Computed values

- V6FeGe (Pm-3): r²SCAN V 3d contribution to N(EF) in states per eV per V atom 1.08, Fe 3d contribution to N(EF) in states per eV per Fe atom 0.48, Ge 4s contribution to N(EF) in states per eV per Ge atom 0.028, Ge 4p contribution to N(EF) in states per eV per Ge atom 0.15